Calculated properties

Compound; Space group; Functional; Electronic DOS in a window of about ±0.4 eV centered on the Fermi energy [states/eV per atom]
MgLa3Al2; P-3m1, trigonal; PBEsol+D3(BJ); 0.790
TaWMo2Se8; Cm, monoclinic; r2SCAN meta-GGA; 0.295
γ-TiAl; P4/mmm, tetragonal; rev-vdW-DF2; 0.882
IrRuNi6Ge2Si6; R3, rhombohedral; r2SCAN+rVV10; 0.312